DFT results

Q: What does LDA give for TiNiGe [F-43m] (on the lattice of TiNiSb)?
A: The maximum site-projected spin moment is 0.000 μ_B.